Calculated properties

Formula  Symmetry  Theory  Density ρ [g/cm^3]  Energy relative to competing phases [meV per atom]  Cohesive energy E<sub>c</sub> [eV/atom]  D(E<sub>F</sub>) [per eV per atom]
Fe5AlSi4  P4/mmm  r²SCAN  6.71  18  4.84  0.19